NbOCl3 in #113 by r²SCAN+rVV10 => energy of formation -1.98 eV/atom; vs observed: NbOCl3 (P42/mnm): formation enthalpy -887 kJ/mol (298 K)